We ran r²SCAN-D4/SMD//B3LYP-D4 on the cluster-model (Si10, H-capped, (111)-like) corner SiH-Si bond under oxidation by H<sub>2</sub>O<sub>2</sub> with HF in aqueous solution (3 further explicit waters, etchant at 1 mol/L, its parts already together, one-step oxidation) (remark: this method missed its lab check) and found that its Gibbs energy of the reactant complex relative to the separated reactants (25 °C) is 28.1 kJ/mol, its Gibbs energy of the transition state relative to the separated reactants (2 Si-O bonds form, Si-Si breaks, O-O breaks and 4 H transfers, 25 °C) is 84.3 kJ/mol and its Gibbs energy of the product complex relative to the separated reactants (25 °C) is -434.1 kJ/mol. We ran LC-ωPBE-D3(BJ)/SMD//B3LYP-D4 on Si–N bond cleavage in the silicon nitride cluster model Si(OH)3-NHSi(OH)3 by F⁻ with NH4⁺ in aqueous solution (3 further explicit waters, etchant at 1 mol/L, its parts already together, associative path) (remark: this method missed its lab check) and found that its Gibbs energy of the reactant complex relative to the separated reactants (25 °C) is 3.0 kJ/mol, its Gibbs energy of the first transition state relative to the separated reactants (Si-F forms, 25 °C) is 38.3 kJ/mol, its Gibbs energy of the first intermediate relative to the separated reactants (adduct, 25 °C) is 24.3 kJ/mol, its Gibbs energy of the second transition state relative to the separated reactants (H transfer, 25 °C) is 39.0 kJ/mol, its Gibbs energy of the second intermediate relative to the separated reactants (adduct, 25 °C) is 5.4 kJ/mol and its Gibbs energy of the third transition state relative to the separated reactants (Si-N breaks, 25 °C) is 26.7 kJ/mol. We ran PBE0-D3(BJ)/SMD//B3LYP-D4 on the Si-Ge hydrolysis step in acidic wet etching of SiGe (modeled by the Si(GeH<sub>3</sub>)<sub>2</sub>(OH)-GeH<sub>3</sub> cluster) with aqueous H<sub>3</sub>O⁺ (3 further explicit waters, etchant at 1 mol/L, direct path with no adduct) (remark: this method missed its lab check; probably too high, as the hydronium must stay beside the bond) and found that its Gibbs energy of the reactant complex relative to the separated reactants (25 °C) is 23.7 kJ/mol, its Gibbs energy of the first transition state relative to the separated reactants (Si-O forms, Si-Ge breaks and H transfer, 25 °C) is 140.3 kJ/mol, its Gibbs energy of the intermediate relative to the separated reactants (with the bond broken and a new group on the center, 25 °C) is 120.3 kJ/mol, its Gibbs energy of the second transition state relative to the separated reactants (3 H transfers, 25 °C) is 120.5 kJ/mol and its Gibbs energy of the product complex relative to the separated reactants (25 °C) is -25.4 kJ/mol. When the aqueous hydrolysis of the Si-O bond of Si(NH<sub>2</sub>)<sub>3</sub>-OSiH<sub>3</sub> (SiON cluster model) assisted by NH<sub>3</sub> (3 further explicit waters, etchant at 1 mol/L, associative path) is calculated with LC-ωPBE-D3(BJ)/SMD//B3LYP-D4 (remark: this method missed its lab check), the Gibbs energy of the reactant complex relative to the separated reactants (25 °C) is 16.9 kJ/mol, the Gibbs energy of the first transition state relative to the separated reactants (Si-O forms and H transfer, 25 °C) is 42.6 kJ/mol, the Gibbs energy of the first intermediate relative to the separated reactants (adduct, 25 °C) is 43.5 kJ/mol, the Gibbs energy of the second intermediate relative to the separated reactants (adduct, 25 °C) is -10.4 kJ/mol, the Gibbs energy of the third transition state relative to the separated reactants (Si-O breaks, 25 °C) is 59.7 kJ/mol and the Gibbs energy of the product complex relative to the separated reactants (25 °C) is -18.6 kJ/mol. When the aqueous cleavage of the Si-Ge bond of Si(GeH3)(OH)2-GeH3 (a cluster model of SiGe) by HF2⁻ (2 further explicit waters, etchant at 1 mol/L, associative path) is calculated with PBE0-D3(BJ)/SMD//B3LYP-D4 (remark: this method missed its lab check), the Gibbs energy of the reactant complex relative to the separated reactants (25 °C) is 10.8 kJ/mol, the Gibbs energy of the first transition state relative to the separated reactants (Si-F forms, 25 °C) is 51.7 kJ/mol, the Gibbs energy of the first intermediate relative to the separated reactants (adduct, 25 °C) is 33.4 kJ/mol, the Gibbs energy of the second transition state relative to the separated reactants (Si-Ge breaks, 25 °C) is 41.1 kJ/mol, the Gibbs energy of the second intermediate relative to the separated reactants (with the bond broken and a new group on the center, 25 °C) is 15.3 kJ/mol and the Gibbs energy of the third transition state relative to the separated reactants (3 H transfers, 25 °C) is 21.5 kJ/mol. We ran ωB97M-V/SMD//B3LYP-D4 on the oxidation of the Si–H bond in the silicon cluster model Si(SiH<sub>3</sub>)<sub>3</sub>–H by aqueous Cl<sub>2</sub> (3 further explicit waters, etchant at 1 mol/L) (remark: this method missed its lab check) and found that its Gibbs energy of the reactant complex relative to the separated reactants (25 °C) is 28.2 kJ/mol and its Gibbs energy of the product complex relative to the separated reactants (25 °C) is -290.1 kJ/mol. When the aqueous oxidation of the Ge-Ge bond of GeH3-GeH3 (a cluster model of germanium) by H2O2 with NH3 (3 further explicit waters, etchant at 1 mol/L, its parts already together, one-step oxidation) is calculated with ωB97M-V/SMD//B3LYP-D4 (remark: this method missed its lab check), the Gibbs energy of the reactant complex relative to the separated reactants (25 °C) is 26.2 kJ/mol, the Gibbs energy of the transition state relative to the separated reactants (2 Ge-O bonds form, Ge-Ge breaks and O-O breaks, 25 °C) is 147.1 kJ/mol and the Gibbs energy of the product complex relative to the separated reactants (25 °C) is -321.9 kJ/mol. When the attack of aqueous OH⁻ that breaks the Si–Si bond of the Si cluster model Si(OH)<sub>3</sub>-Si(OH)<sub>3</sub> (3 further explicit waters, etchant at 1 mol/L, associative path) is calculated with LC-ωPBE-D3(BJ)/SMD//B3LYP-D4 (remark: this method missed its lab check), the Gibbs energy of the reactant complex relative to the separated reactants (25 °C) is -12.0 kJ/mol, the Gibbs energy of the first transition state relative to the separated reactants (Si-O forms, 25 °C) is 25.4 kJ/mol, the Gibbs energy of the first intermediate relative to the separated reactants (adduct, 25 °C) is 8.9 kJ/mol, the Gibbs energy of the second transition state relative to the separated reactants (Si-Si breaks, 25 °C) is 53.6 kJ/mol, the Gibbs energy of the second intermediate relative to the separated reactants (with the bond broken and a new group on the center, 25 °C) is 20.0 kJ/mol and the Gibbs energy of the third transition state relative to the separated reactants (2 H transfers, 25 °C) is 21.5 kJ/mol.